Crystal & Space group & Case & Method & Remark & Result \\
\hline
W substituting for Al at the Σ5 (310)[001] symmetric tilt grain boundary in L12 Al3Sc & - & substituting for Al 2.2 Å from the boundary plane, one solute atom per 1.06 nm² & r2SCAN & not checked against measurements & segregation energy from substitutional solution in the Al3Sc bulk (negative when the solute is bound) -0.22 eV \\
Zr on an Al site at the Σ9 (221)[1-10] symmetric tilt grain boundary of CsCl-structured NiAl & - & substitutional at an Al site 2.2 Å from the GB plane, one solute per 0.74 nm² & r2SCAN & not checked against measurements & segregation energy from substitutional solution in the NiAl bulk (negative when the solute is bound) -1.07 eV \\
[Ru(NH3)2(OH)(H2O)3]²⁺ in aqueous solution & - & S = 1/2 state in an octahedral environment & B3LYP-D4/C-PCM with no outer waters & - & distance from the most positive H to its bonded O atom 0.972 angstrom; ZPE correction 442.2 kJ/mol; Ru coordination number 6 \\
monoclinic (P21/c) ZrO2 with Gd on 6.25% of the cation sites and compensating vacancies on 1.56% of the O sites & - & clamped to the polar phase's (001) plane at +2% biaxial strain, in its own lowest orientation, one quasi-random Zr30Gd2O63 cell & PBEsol & not checked against measurements & average low-frequency dielectric constant at constant strain 20.2; static permittivity normal to the film at fixed strain, with its long axis in the film's plane and its twofold axis in the film's plane 22.7; mean high-frequency relative permittivity 5.19; lowest principal low-frequency permittivity at constant strain, electronic plus ionic 17.4; intermediate principal component of the static permittivity tensor (clamped) 20.6; largest principal static dielectric constant at fixed strain 22.7 \\
c-silicon & - & (Sb_Si–N_i) defect complex, charge 0, Cs symmetry, local vibrational mode: the 2nd highest of 3 & r2SCAN & - & wave number within the harmonic approximation 666 cm⁻¹; harmonic vibrational frequency (64-site supercell, single k-point) 679 cm⁻¹; harmonic frequency ω with nitrogen-15 substituted for the defect's nitrogen-14 atom 653 cm⁻¹; harmonic vibrational frequency with silicon-30 substituted for silicon-28 at a site 1.74 Å from the defect's nitrogen atom 660 cm⁻¹ \\
self-trapped holes (a peroxide at charge +2) in amorphous In-Ga-Zn oxide (In:Ga:Zn = 2:1:1) & - & on atoms within a few Å of an O site at the top of the valence band, originally bonded to Ga at 1.84 Å, Zn at 1.87 Å, Zn at 1.89 Å & r2SCAN & a learned potential made the glass; not checked against measurements, and a related check on crystals missed; one site in one model; the holes would rather be in the valence band & (2+/0) CTL below the CBM 1.12 eV; (2+/0) CTL above the VBM -0.08 eV \\
beta-Si3N4 & P63/m & interstitial Ta, charge 0, spin 1/2, about S6 symmetry, nucleus: Ta with 6 N at 2.44 Å and 6 Si at 2.76 Å, part of the defect and with the most spin & HSE06 & transition-metal guests' couplings missed their lab check; much of the isotropic part may be the PAW potential's error; the PAW potential made test molecules' isotropic parts too large; the orbital term is left out, and may be large; the isotropic part lacks core polarization; in a test radical the isotropic part was over 25% off the all-electron value & principal ¹⁸¹Ta HFCC (lowest in magnitude) 1789 MHz; intermediate-magnitude principal value of the ¹⁸¹Ta hyperfine coupling tensor 1796 MHz; principal ¹⁸¹Ta hyperfine coupling constant (largest in magnitude) 1796 MHz \\
a-HfO2 (6.7 OH/nm²) & - & MoCl5 adsorbed on a full inhibitor layer of (dimethylamino)trimethylsilane (bound by SiMe3(NMe2) + H* → SiC3H9* + C2H7N; 2.5 per nm²), supercell area of 1.19 nm² & optB88-vdW//r2SCAN+rVV10 & not checked against measurements; one patch of a glass that a learned potential made & molecular E_ads, negative for exothermic adsorption -0.92 eV \\